DFT results

## Cr6InSi [Pm-3], neutral Si vacancy, 32-atom cell, from the pure elements
PET-OMat-S (machine-learned potential) results
formation energy: 4.23 eV

## HfTaPd6 [P6_3/mmc], neutral antisite Pd on the Ta sublattice, 48-atom cell, from the pure elements
PET-OMAD-S (machine-learned potential) results
formation energy: 0.69 eV

## YIrGe [Pnma], neutral Ge vacancy, 24-atom cell, from the pure elements
PET-OMat-S (machine-learned potential) results
formation energy: 2.52 eV

## ZrSe2 [P6_3/mmc], neutral Zr vacancy (site 1 of 2), 36-atom cell, Se-rich
r2SCAN+D3(BJ)-ATM results
remark: doubtful: it includes the strain energy of another functional's geometry
formation energy: 2.41 eV

## Ta6CN2 [P-3m1], neutral Ta vacancy (site 2 of 3), 36-atom cell, from the pure elements
PBEsol results
formation energy: 3.09 eV

## Sr2PdCuAs2 [P-6m2], neutral antisite Cu on the Pd sublattice, 24-atom cell, from the pure elements
WC results
remark: doubtful: it includes the strain energy of another functional's geometry
formation energy: 0.47 eV

## TiHf2NbO8 [P1], neutral Hf vacancy (site 1 of 2), 36-atom cell, from the pure elements
MACE-MPA-0 (machine-learned potential) results
formation energy: 6.92 eV

## ordered In0.625Ga0.375Se0.625S0.375 [P3m1], neutral In vacancy (site 4 of 5), 48-atom cell, from the pure elements
r²SCAN results
remark: doubtful: it includes the strain energy of another functional's geometry
formation energy: 3.79 eV